DFT results

r2SCAN+rVV10 run on Cs2MnSnTe4 (001) surface (space group Fddd), Cs termination above 2 Te finished: displacement of surface cesium atoms away from the middle of the slab = -0.02 angstrom
HSE06 hybrid DFT run on ScTaO4 (space group Pnc2), Sc on Ta's site finished: trap level E_t − E_v (2+/+) = 0.65 eV, trap depth E_c − E_t (2+/+) = 4.59 eV, trap level E_t − E_v (-/2-) = 1.36 eV, trap depth E_c − E_t (-/2-) = 3.88 eV